* cubic indium(III) oxide, Sb dopant on an In site (SbIn), S6-symmetric In site, charge +2, no free-carrier scattering, 1e20 defects/cm³: HSE06 (partly with r2SCAN force constants) + T-matrix and Boltzmann transport (remark: the same calculation in r2SCAN missed its lab check on dopants that give free carriers; the defect's scattering is probably a little low) lattice thermal conductivity at 300 K (with only the defect's force-constant change) 12.2 W/(m K)